Computed values

| crystal | space group | system | functional | mean NN distance [Å] | separation of the film's two opposite outermost atomic planes [Å] | shortest interatomic contact [Å] |
|---|---|---|---|---|---|---|
| Hf$_{4}$MnFe$_{3}$ | P4/mmm, tetragonal | (1 1 0) surface, 11.0-Å-thick slab | PBEsol | 2.630 | 8.872 | 2.549 |